Calculated properties

At the MACE-MPA-0+D3(BJ) (machine-learned potential) level, ordered HfS0.5Se1.5 in No. 6 (remark: without LO-TO splitting) shows a top zone-centre optical mode of 293 cm-1.
At the Stillinger-Weber (force field) level, Hg2 S1 Te2 Zn1 in No. 44 (remark: without LO-TO splitting) shows a top zone-centre optical mode of 406 cm-1.
At the MACE-MPA-0 (machine-learned potential) level, BaSrRh4Ge4 in C2/m (remark: without LO-TO splitting) shows a top zone-centre optical mode of 233 cm-1.
At the PET-MAD-S 1.6+D3(BJ) (machine-learned potential) level, GaAl4Sb5 in R3m (remark: without LO-TO splitting) shows a top zone-centre optical mode of 328 cm-1.
According to DFT-PBEsol, scandium aluminate (ScAlO3) in No. 161 (remark: without LO-TO splitting) has a top zone-centre optical mode of 698 cm-1.
According to MACE-MPA-0 (machine-learned potential), Ba2 Si6 Sr1 in No. 12 (remark: without LO-TO splitting) has a top zone-centre optical mode of 356 cm-1.
At the PET-MAD-S 1.6 (machine-learned potential) level, ordered Ta0.75Nb0.25C in No. 123 (remark: without LO-TO splitting) shows a top zone-centre optical mode of 585 cm-1.
At the PET-MAD-S 1.6+D3(BJ) (machine-learned potential) level, F4 La1 Rb1 in No. 166 (remark: without LO-TO splitting) shows a top zone-centre optical mode of 415 cm-1.